amorphous InGaZnO4 of low density (5.53 g/cm³), Ga atom (bonded to 5 O; 3.92 Å from the defect) at an O vacancy (charge 0; the missing O was bonded to 3 In and 1 Ga; nearest metals In at 1.7 Å, Ga at 1.8 Å, In at 2.4 Å, In at 2.6 Å and Zn at 3.3 Å)
functional: HSE06 on r2SCAN geometries
remark: such values missed their lab check; a learned potential made the glass
quadrupole coupling C_Q of ⁷¹Ga: 14.6 MHz